First-principles data

| Crystal | System | Functional | Remark | Anharmonic vibrational frequency in the Morse approximation [cm-1] |
|---|---|---|---|---|
| α-cristobalite SiO2(101) with 4.9 single silanols per nm² | band of the O-H stretch of hydrogen-bonded OH bonded to Si (the 3rd highest in wavenumber of 3 such; one mode per cell) at the reacting site after the step O-SiMe3* + Sn(NMe2)4 → O-Sn(NMe2)3* + SiMe3(NMe2) (earlier: SiMe3(NMe2) binds at O-H and loses NMe2 as HNMe2), 1.6 nm² cell | r2SCAN+rVV10 | such values missed their lab check in r2SCAN+rVV10; the product may have lower forms; rough for a hydrogen-bonded group | 2589 |